With DFT-r2SCAN, we obtain for Mn2 O4 Se1 Sr2 (space group Pnma) a 1D u_rms(Sr) at 298 K of 0.096 Å, a 1D u_rms(Mn) at 298 K of 0.085 Å, a 1D u_rms(O) at 298 K of 0.090 Å and a 1D u_rms(Se) at 298 K of 0.104 Å.
Calculations on PtGeSeS2 (space group C2/m) with r2SCAN+rVV10 yield a 1D u_rms(Pt) at 298 K of 0.100 Å, a 1D u_rms(Ge) at 298 K of 0.108 Å, a 1D u_rms(Se) at 298 K of 0.106 Å and a 1D u_rms(S) at 298 K of 0.115 Å.